First-principles data

Q: What does r²SCAN give for Y2CoCu in #38?
A: The magnetisation is 0.085 T and the spin polarisation at Fermi level is -11 %.

Q: What does r²SCAN+rVV10 give for YPuI4 in #10?
A: The magnetisation is 0.36 T and the spin polarisation at Fermi level is 46 %.

Q: What does r²SCAN give for Ba8In2Sn in C2/m?
A: The magnetisation is 0.045 T and the spin polarisation at Fermi level is 90 %.

Q: What does r²SCAN give for EuPt4Ag in F-43m?
A: The magnetisation is 0.73 T and the spin polarisation at Fermi level is 40 %.

Q: What does r²SCAN+U give for Sr(VO)2(PO4)2 in Fdd2?
A: The magnetisation is 0.14 T.

Q: What does r²SCAN give for GdVO2(SeO3)2 in P21/m?
A: The magnetisation is 0.51 T.

Task: estimate the r²SCAN+U+rVV10 result for MnScBr6 in #12.
Answer: magnetisation 0.21 T and spin polarisation at Fermi level 60 %

Q: What does r²SCAN give for VRuIrAl in F-43m?
A: The magnetisation is 0.22 T and the spin polarisation at Fermi level is 100 %.

Task: estimate the r²SCAN+U result for CaCu(CO3)2 in #2.
Answer: magnetisation 0.11 T

Q: What does r²SCAN+rVV10 give for Ba2SrCu in Cmcm?
A: The magnetisation is 0.020 T and the spin polarisation at Fermi level is 39 %.

In the lab, Co21Ge2B6 (Fm-3m) shows a saturation moment per atom of 0.406 μB (tau (Cr23C6 type), per Co atom, extrapolated to 0 K and infinite field).
Task: estimate the r²SCAN result for Co21Ge2B6 in Fm-3m.
Answer: magnetisation 1.03 T and spin polarisation at Fermi level -48 %

Task: estimate the r²SCAN result for Sr10Ca in #12.
Answer: magnetisation 0.041 T and spin polarisation at Fermi level -7 %

Q: What does r²SCAN+U give for InV2O6 in #5?
A: The magnetisation is 0.12 T.

Task: estimate the r²SCAN+U result for Rb2MgCrF6 in #139.
Answer: magnetisation 0.33 T

Q: What does r²SCAN give for SrCa2Ni2 in #15?
A: The magnetisation is 0.052 T and the spin polarisation at Fermi level is -13 %.

Q: What does r²SCAN give for MnFeSi in #62?
A: The magnetisation is 1.60 T and the spin polarisation at Fermi level is -42 %.

Task: estimate the r²SCAN+U result for Ba4YbMn3O12 in #166.
Answer: magnetisation 0.043 T and spin polarisation at Fermi level 93 %

Task: estimate the r²SCAN result for Rb3Na2IrO6 in #12.
Answer: magnetisation 0.12 T and spin polarisation at Fermi level 100 %

Q: What does r²SCAN give for K2MgRh2O6 in #148?
A: The magnetisation is 0.16 T and the spin polarisation at Fermi level is -100 %.

Q: What does r²SCAN+U give for K3Cu2FeF9 in #164?
A: The magnetisation is 0.17 T and the spin polarisation at Fermi level is -45 %.

Q: What does r²SCAN give for CrPd14As in #38?
A: The magnetisation is 0.11 T and the spin polarisation at Fermi level is 29 %.

Q: What does r²SCAN give for Rb2YTe3O12 in R-3m?
A: The magnetisation is 0.041 T and the spin polarisation at Fermi level is -95 %.

Task: estimate the r²SCAN result for Y6CoAl2 in #44.
Answer: magnetisation 0.15 T and spin polarisation at Fermi level 93 %

Q: What does r²SCAN give for Cs2Ni2PuS4 in #12?
A: The magnetisation is 0.10 T and the spin polarisation at Fermi level is 100 %.